First-principles data

We ran DFT-r2SCAN on yttrium trialuminide (P6_3/mmc) and found that its reflectance (450 nm) is 61 %, its reflectance (550 nm) is 61 %, its reflectance (633 nm) is 60 % and its reflectance (650 nm) is 60 %. When EuTiN2 (Pmmn) is calculated with DFT-r2SCAN, the mean Bader basin volume (Eu) is 18.1 Å³, the mean Bader basin volume (Ti) is 7.9 Å³ and the mean Bader basin volume (N) is 14.6 Å³. When Ag3P11 (Cm) is calculated with DFT-r2SCAN, the energy of formation is -0.06 eV per atom. We ran r2SCAN+rVV10 on C16H18 (C2/c) and found that its electron mass (along b) is 1.3 m_e, its electron mass (at 20° from a) is 2.7 m_e and its electron mass (at 20° from the normal to the ab plane) is 5.2 m_e. We ran DFT-r2SCAN on Pd3AgGa2 (P4/mmm) and found that its elastic constant (C11) is 182 GPa, its elastic constant (C12) is 127 GPa, its elastic constant (C13) is 132 GPa, its elastic constant (C33) is 174 GPa, its elastic constant (C44) is 62.9 GPa and its elastic constant (C66) is 56.5 GPa. When Y8AsP3Te4 (R-3m) is calculated with r2SCAN+rVV10, the states at the Fermi level is 0.39 per eV per atom. When SrSnTa2O7 (I-4m2) is calculated with r2SCAN shifted to the HSE06 gap, the refractive index at 589 nm (across c) is 2.25 and the refractive index at 589 nm (along c) is 2.31. When NaAc2OsO6 (P2_1/c) is calculated with DFT-r2SCAN, the field gradient Vzz (Na) is -0.34 ×10²¹ V/m², the field gradient's asymmetry (Na) is 0.56, the quadrupole coupling size (Na) is 0.847 MHz, the highest NQR line (Na) is 0.445 MHz, the field gradient Vzz (Ac) is -21.8 ×10²¹ V/m² and the field gradient's asymmetry (Ac) is 0.41. We ran DFT-r2SCAN on LaNiRuB2 (I-4m2) and found that its electrons per atom (filled shells, La 5d) is 2.0, its band centre from the Fermi level (filled shells, La 5d) is -2.83 eV, its electrons per atom (filled shells, La 4f) is 0.2, its band centre from the Fermi level (filled shells, La 4f) is -2.01 eV, its electrons per atom (filled shells, Ni 3d) is 8.7 and its band centre from the Fermi level (filled shells, Ni 3d) is -2.66 eV. We ran DFT-r2SCAN on ScAl2Si (I4/mmm) and found that its mean Bader charge (Sc) is 1.35 e, its mean Bader charge (Al) is -0.01 e and its mean Bader charge (Si) is -1.33 e. We ran DFT-r2SCAN on Rh2NbIn (I4/mmm) and found that its field gradient Vzz (In) is 3.18 ×10²¹ V/m², its field gradient's asymmetry (In) is 0.00, its quadrupole coupling size (In) is 59.3 MHz and its highest NQR line (In) is 9.89 MHz. When Ca2CrO4 (Pna2_1) is calculated with DFT-HSE06, the sizes of the largest moments within atomic spheres (Cr) is 1.56 μB. When Sr6Ag2O (P2_1/c) is calculated with DFT-r2SCAN, the electrons per atom (filled shells, Ag 4d) is 9.9, the band centre from the Fermi level (filled shells, Ag 4d) is -5.03 eV, the electrons per atom (filled shells, O 2p) is 5.4 and the band centre from the Fermi level (filled shells, O 2p) is -4.32 eV. When Hf3Fe2Pd (P4/mmm) is calculated with DFT-r2SCAN, the nearest neighbours (Hf–Fe) is 2.70 Å and the nearest neighbours (Hf–Pd) is 2.87 Å. When Cs3Ag2PdF9 (P-3m1) is calculated with DFT-r2SCAN, the energy of formation is -2.13 eV per atom. We ran DFT-r2SCAN on Sc2MoRu5B2 (P4/mbm) and found that its electrons per atom (filled shells, Sc 3d) is 1.8, its band centre from the Fermi level (filled shells, Sc 3d) is -2.17 eV, its electrons per atom (filled shells, Mo 4d) is 5.0, its band centre from the Fermi level (filled shells, Mo 4d) is -3.22 eV, its electrons per atom (filled shells, Ru 4d) is 7.3 and its band centre from the Fermi level (filled shells, Ru 4d) is -2.60 eV.